DFT results

When Ba3FeSn2O9 [#164] is calculated with DFT (r2SCAN), the density of states N(E) averaged over approximately EF ± 0.4 eV is 0.103 states/eV per atom, the spin polarisation of the electronic states near the Fermi level is 90.41 % and the maximum local spin moment is 3.461 μ_B.
We ran DFT (r2SCAN) on a neutral Ir vacancy (next to 1 Co and 11 Ir) in Ir8Co [I4/mmm] (27-atom cell) and found that its density of states N(E) averaged over approximately EF ± 0.4 eV is 1.027 states/eV per atom, its spin polarisation of the electronic states near the Fermi level is 0.93 %, its net spin magnetization integrated over the cell is 4.52 μ_B and its maximum local spin moment is 1.907 μ_B.